r2SCAN ΔSCF on r2SCAN+rVV10 geometries gives a surface Cu atom (bonded to 9 Cu, and to Mo of the adsorbate; level with the adsorbate-free surface's top heavy atom; one of 2 alike) beside the adsorbed product of the step Mo(CO)6 → Mo(CO)5* + CO* on bare Cu(111) (coverage 1.14 per nm²) (remark: its lab check passed, but had no case like this; the product may have lower forms) a Cu 2p3/2 core-electron binding energy (CEBE) from E<sub>F</sub> on a scale anchored to one measured line of 932.73 eV, a Cu 2p3/2 CLS relative to the substrate component of -0.07 eV, an initial-state Cu 2p3/2 chemical shift referenced to the substrate signal of -0.10 eV and a final-state contribution to the Cu 2p3/2 core-level shift relative to the substrate peak of 0.03 eV.